Calculated properties

rhombohedral lanthanum aluminum oxide, La vacancy (V_La), net spin 2 μB at charge -1 and 1 μB at charge -2 by DFT-HSE06 (remark: the carrier changes its orbital on the way; from an extrapolated curve; such barriers missed their lab check, and real ones can be far lower) -> classical capture barrier from the configuration-coordinate curves (hole capture at charge -2) 0.04 eV, Marcus capture barrier (hole capture at charge -2) 0.05 eV
polar Pca2₁ phase of Hf0.5Zr0.5O2 with 6.25 cat.% Mg and compensating vacancies on 3.12% of O sites, (001) film at -2% biaxial strain, one quasi-random Hf15Zr15Mg2O62 cell, uniform polarization reversal through the tetragonal structure by HSE06 on r²SCAN+rVV10 geometries (remark: not checked against measurements) -> switching barrier 27.7 meV per formula unit
α-cristobalite SiO2(101) surface with 4.9 single silanols/nm², etch step (*O)3SiF + HCl(g) + H2O(g) → (*O)2SiClF + *OH + H2O(g) (HCl breaking the Si-O back bond, with H2O as the proton's relay), 1.63 nm² cell by r²SCAN+rVV10 (remark: this method missed its lab check on barriers; a better way to the gas may need less; a higher saddle may lie on the way; a proton is already shared or passed in the adsorbed state) -> overall barrier (largest rise from any state to a later one, desorption included) 2.21 eV
clean AlN(11-20) surface, neutral As atom on N's site, 1.07 nm² cell by HSE06-D3(BJ)//r²SCAN+rVV10 (remark: its k-points omit Γ, so the gap may be too wide) -> calculated gap of the thin slab with its surface states (with As in the fifth atomic layer) 3.94 eV, highest occupied level of the slab (with As in the fifth atomic layer, relative to vacuum) -5.78 eV, lowest unoccupied level of the slab (with As in the fifth atomic layer, relative to vacuum) -1.84 eV
wurtzite beryllium monoxide, N interstitial (N_i), charge -1 by HSE06 (partly with r²SCAN force constants) + T-matrix (remark: not checked against measurements; the defect's scattering is probably a little low; a charged defect's resonance can depend on the cell's size) -> lowest resonant phonon-scattering frequency (sharp or broad, from the scattering phase shifts) 6.1 THz
amorphous oxide of In and Zn in the atomic ratio 5:1, In atom (neighbours O at 2.06, 2.06, 2.17 and 2.17 Å; H at 1.87 Å; nearest metal Zn at 3.07 Å; 1.87 Å from the defect) at interstitial H (charge -1; as H on metal; nearest metals In at 1.9 Å, In at 2.0 Å, In at 2.8 Å, Zn at 3.0 Å and In at 3.2 Å) by LAK on r²SCAN geometries (remark: such values missed their lab check, which had only other elements; a learned potential made the glass; usually not the lowest form at this charge; includes a lasting rearrangement of the glass) -> quadrupole coupling C_Q of ¹¹⁵In 337 MHz, field-gradient asymmetry η 0.48
GeSe2 (amorphous), one N2 molecule, at one cell's bottleneck, in a ring of 10 Ge and 10 Se atoms, centred 2.47 Å from the nearest atom of the undisturbed glass, closest contact N to Se 2.96 Å by rev-vdW-DF2 on r²SCAN+rVV10 geometries (remark: not checked against measurements; a learned potential made the glass; the top is approximate, as no saddle converged) -> barrier to permeation (highest point of the easiest path through the glass, relative to the free gas) 0.40 eV, barrier to diffusion (highest point of the easiest path through the glass, relative to the lowest site) 0.59 eV
amorphous oxide of In and Ga in the atomic ratio 1:1, Ga atom (bonded to 4 O; 3.17 Å from the defect) at an O vacancy (charge +2; the missing O was bonded to 2 In and 2 Ga; nearest metals Ga at 2.0 Å, Ga at 2.1 Å, In at 2.4 Å, In at 2.5 Å and Ga at 3.2 Å) by DFT-r2SCAN (remark: not checked against measurements; a learned potential made the glass; without the cell's charged background, about 0.2 eV higher per unit of positive charge; with the core hole its sign may differ) -> initial-state Ga 1s binding-energy shift (relative to its element's mean in the defect-free film) -0.16 eV, initial-state Ga 1s binding-energy shift (relative to the same atom without the defect) 0.06 eV